Computed values

a single Cl adatom on monolayer WSe2 was studied in HSE06+D3(BJ)//r2SCAN+rVV10 (remark: not checked against measurements), where its ΔE_ads from the free atom (negative = exothermic) equals -0.951 eV.
Within GGA-PBEsol, a lone Al atom adsorbed on Cl-covered Si(100)-2×1 (two Cl per dimer, one on each Si atom) (remark: the same calculation in r2SCAN+rVV10 missed its lab check on metal adatoms; a lower site between the capping atoms may have been missed) is found to have a ΔE_ads from the free atom (negative = exothermic) of -2.362 eV.
Within r2SCAN+rVV10, a single Mo adatom on the Cu(100) surface whose outermost layer is one-quarter In (remark: this method missed its lab check on metal adatoms; the adatom is metastable, as it's lower once it enters or rearranges the surface; the adatom is partly embedded, or the surface buckles under it; functionals disagree on its spin; the added element's arrangement is assumed) is found to have a ΔE_ads from the free atom (negative = exothermic) of -2.547 eV.
Within GGA-PBEsol, a single Ir adatom on Ir(111) under 3% of biaxial compression (remark: the same calculation in r2SCAN+rVV10 missed its lab check on metal adatoms) is found to have a ΔE_ads from the free atom (negative = exothermic) of -5.884 eV.
Within r2SCAN+rVV10, a single titanium adatom on a bare TiC(100) surface (remark: this method missed its lab check on metal adatoms) is found to have a ΔE_ads from the free atom (negative = exothermic) of -3.756 eV.
Within GGA-PBEsol, a single Ru atom adsorbed on Zn(0001) (remark: the same calculation in r2SCAN+rVV10 missed its lab check on metal adatoms; the adatom is partly embedded, or the surface buckles under it) is found to have a ΔE_ads from the free atom (negative = exothermic) of -4.882 eV.
a single Mo adatom on one layer of pseudomorphic Co on Ru(0001) was studied in RPBE (remark: the same calculation in r2SCAN+rVV10 missed its lab check on metal adatoms; the adatom is metastable, as it's lower once it enters or rearranges the surface; it's partly embedded in the top layer; the program warned about an electronic state; the added element's arrangement is assumed), where its ΔE_ads from the free atom (negative = exothermic) equals -4.182 eV.
Within HSE06+D3(BJ)//r2SCAN+rVV10, an isolated H adatom on clean β-Si3N4(0001) (remark: not checked against measurements; the surface is metastable, as it has a lower form) is found to have a ΔE_ads from the free atom (negative = exothermic) of -3.344 eV.
a single Al atom adsorbed on Ag(111) was studied in GGA-PBEsol (remark: the same calculation in r2SCAN+rVV10 missed its lab check on metal adatoms), where its ΔE_ads from the free atom (negative = exothermic) equals -2.897 eV.
an adsorbed Ir monomer on clean α-Al2O3(0001) was studied in r2SCAN+rVV10 (remark: this method missed its lab check on metal adatoms), where its ΔE_ads from the free atom (negative = exothermic) equals -2.207 eV.
a single Ti adatom on bare TiN(100) was studied in RPBE (remark: the same calculation in r2SCAN+rVV10 missed its lab check on metal adatoms; the program warned about an electronic state), where its ΔE_ads from the free atom (negative = exothermic) equals -2.466 eV.
a single Mg adatom on clean tetragonal W2N(001) (β-Mo2N structure) was studied in rev-vdW-DF2 (remark: the same calculation in r2SCAN+rVV10 missed its lab check on metal adatoms; the surface is metastable, as it has a lower form), where its ΔE_ads from the free atom (negative = exothermic) equals -1.822 eV.
Within r2SCAN+rVV10, a single Ru adatom on Ta(1 ML, pseudomorphic)/W(110) (remark: this method missed its lab check on metal adatoms; the added element's arrangement is assumed) is found to have a ΔE_ads from the free atom (negative = exothermic) of -6.578 eV.
an adsorbed Cu monomer on compressively strained Ta(110) (3%, biaxial) was studied in RPBE (remark: the same calculation in r2SCAN+rVV10 missed its lab check on metal adatoms), where its ΔE_ads from the free atom (negative = exothermic) equals -3.306 eV.
Within HSE06+D3(BJ)//r2SCAN+rVV10, a single Au adatom on bare AlN(10-10) (remark: the same calculation in r2SCAN+rVV10 missed its lab check on metal adatoms) is found to have a ΔE_ads from the free atom (negative = exothermic) of -2.191 eV.
an isolated Ru adatom on Co(0001) with 0.25 ML of Ru substituted into the surface layer was studied in RPBE (remark: the same calculation in r2SCAN+rVV10 missed its lab check on metal adatoms; the added element's arrangement is assumed), where its ΔE_ads from the free atom (negative = exothermic) equals -4.284 eV.
Within r2SCAN+rVV10, a single Cu adatom on bare CoSi2(111), ending in a Si-Co-Si trilayer (remark: this method missed its lab check on metal adatoms) is found to have a ΔE_ads from the free atom (negative = exothermic) of -4.781 eV.
Within r2SCAN+rVV10, a lone nickel adatom on Ni(100) (remark: this method missed its lab check on metal adatoms) is found to have a ΔE_ads from the free atom (negative = exothermic) of -4.167 eV.
Within r2SCAN+rVV10, a single Pt adatom on clean NiSi(010) (Pnma setting with b as the shortest axis) (remark: this method missed its lab check on metal adatoms; the thin slab distorts; the surface is metastable, as it has a lower form) is found to have a ΔE_ads from the free atom (negative = exothermic) of -7.113 eV.
Within GGA-PBEsol, a single rhodium adatom on a bare InAs(110) surface (remark: the same calculation in r2SCAN+rVV10 missed its lab check on metal adatoms; the adatom is metastable, as it's lower once it enters or rearranges the surface; it lies within the top layers, so is no ordinary adatom) is found to have a ΔE_ads from the free atom (negative = exothermic) of -5.165 eV.
Within GGA-PBEsol, a single Ru adatom on W(1 ML, pseudomorphic)/Mo(110) (remark: the same calculation in r2SCAN+rVV10 missed its lab check on metal adatoms; the added element's arrangement is assumed) is found to have a ΔE_ads from the free atom (negative = exothermic) of -7.577 eV.
an adsorbed Ir monomer on compressively strained Rh(111) (3%, biaxial) was studied in GGA-PBEsol (remark: the same calculation in r2SCAN+rVV10 missed its lab check on metal adatoms; functionals disagree on its spin), where its ΔE_ads from the free atom (negative = exothermic) equals -5.749 eV.
a single Co atom adsorbed on Ti(0001) was studied in r2SCAN+rVV10 (remark: this method missed its lab check on metal adatoms; functionals disagree on its spin), where its ΔE_ads from the free atom (negative = exothermic) equals -4.150 eV.